crystal	space group	functional	largest ratio of the squared effective piezoelectric coefficient e$_{31}$,f to the absolute permittivity [GPa]	hydrostatic piezoelectric coefficient d$_{h}$ [pC/N]	maximum shear piezoelectric coefficient [pC/N]	max. thickness-shear k² [%]
RbNa2CrO4	P21/m	a symmetry test for piezoelectricity	0.0	0.0	0.0	0.0
HfV2O6	C2/m	a symmetry test for piezoelectricity	0.0	0.0	0.0	0.0
orthorhombic B$_{2}$BaO$_{7}$Sb$_{2}$	Pnma, orthorhombic	a symmetry test for piezoelectricity	0.0	0.0	0.0	0.0
rhombohedral AlB$_{2}$O$_{6}$Sb	R-3, rhombohedral	a symmetry test for piezoelectricity	0.0	0.0	0.0	0.0